{"formula": "Ca4Ag4Cd", "sg": "I4/mmm", "xc": "DFT (PBEsol)", "net magnetic moment μ [μ_B/atom]": 0.0}
{"formula": "KGd3S5", "sg": "Cmcm", "xc": "DFT (PBE)", "net magnetic moment μ [μ_B/atom]": 0.0}
{"formula": "Ni₆Mn₂H", "sg": "Fm3̄m, no. 225", "xc": "DFT (r2SCAN)", "net magnetic moment μ [μ_B/atom]": 1.2}
{"formula": "Sr2Co2O5", "sg": "Cc", "xc": "DFT (r2SCAN)", "net magnetic moment μ [μ_B/atom]": 0.0}
{"formula": "KMnFeAs2", "sg": "P42/mmc", "xc": "DFT (r2SCAN)", "net magnetic moment μ [μ_B/atom]": 0.0}
{"formula": "Lu₂Te₃", "sg": "R3̄m, no. 166", "xc": "HSE06+D3", "net magnetic moment μ [μ_B/atom]": 0.0}
{"formula": "Lu₂NaPS₂", "sg": "R3̄m, no. 166", "xc": "r²SCAN+rVV10", "net magnetic moment μ [μ_B/atom]": 0.0}
{"formula": "YGd₂H₄", "sg": "R3̄m, no. 166", "xc": "DFT (r2SCAN)", "net magnetic moment μ [μ_B/atom]": 0.0}
{"formula": "NiPtSi", "sg": "P-62m", "xc": "DFT (r2SCAN)", "net magnetic moment μ [μ_B/atom]": 0.0}
{"formula": "AgLiO₂", "sg": "I4₁22, no. 98", "xc": "DFT (r2SCAN)", "net magnetic moment μ [μ_B/atom]": 0.0}
{"formula": "CoKI₄", "sg": "P4/nbm, no. 125", "xc": "r²SCAN+rVV10", "net magnetic moment μ [μ_B/atom]": 0.0}
{"formula": "SrZnAsF", "sg": "P4/nmm", "xc": "DFT (r2SCAN)", "net magnetic moment μ [μ_B/atom]": 0.0}
{"formula": "Al₃Dy", "sg": "Pm3̄m, no. 221", "xc": "DFT (r2SCAN)", "remark": "4f moments left out", "net magnetic moment μ [μ_B/atom]": 0.0}
{"formula": "WAgF₈", "sg": "P6₃mc, no. 186", "xc": "r²SCAN+U", "net magnetic moment μ [μ_B/atom]": 0.0}
{"formula": "Pt₂NiFe", "sg": "I4/mmm, no. 139", "xc": "DFT (r2SCAN)", "net magnetic moment μ [μ_B/atom]": 1.2}
{"formula": "AgScGe", "sg": "F4̄3m, no. 216", "xc": "r²SCAN+rVV10", "net magnetic moment μ [μ_B/atom]": 0.0}